{"formula": "amorphous SiC:H with a hydrogen content of 42 at.% (simulation cell Si40C44H60)", "case": "reaction Si-C + HCl → Si-Cl + H-C of one molecule with one Si-C bond, at one 1.89 Å bond picked for a low product, with the attacked Si bonded to 4 C, and the leaving C to 1 H and 3 Si at angles of 84°, 113° and 116° to the bond, with the molecule beside it, before it reacts", "xc": "r2SCAN+rVV10", "remark": "the glass is a bond-switching model", "Bader charge of the attacked Si [e]": 2.78, "Bader charge of the leaving C [e]": -2.01, "Bader charge of the molecule's Cl [e]": -0.40, "Bader charge of the transferred H [e]": 0.34}
{"formula": "Si-rich hydrogenated amorphous silicon nitride (a-SiN:H, 13 at.% H, Si52N56H16 supercell)", "case": "reaction Si-Si + H2 → Si-H + H-Si of one molecule with one Si-Si bond, at one 2.37 Å bond picked as typical, with the attacked Si bonded to 2 N and 2 Si, and the leaving Si to 1 H, 2 N and 1 Si at angles of 100°, 114° and 119° to the bond, in the product", "xc": "r2SCAN+rVV10", "remark": "the glass is a bond-switching model", "Bader charge of the attacked Si [e]": 2.00, "Bader charge of the leaving Si [e]": 2.87, "Bader charge of the molecule's attacking H [e]": -0.69, "Bader charge of the transferred H [e]": -0.68}
{"formula": "densified amorphous SiO2", "case": "reaction Si-O + H2 → Si-H + H-O of one molecule with one Si-O bond, at one 1.65 Å bond picked for a low transition state, with the attacked Si bonded to 4 O, and the leaving O to 2 Si at an angle of 123° to the bond, at the transition state", "xc": "r2SCAN+rVV10", "remark": "the glass is a bond-switching model", "Bader charge of the attacked Si [e]": 3.22, "Bader charge of the leaving O [e]": -1.54, "Bader charge of the molecule's attacking H [e]": -0.52, "Bader charge of the transferred H [e]": 0.48}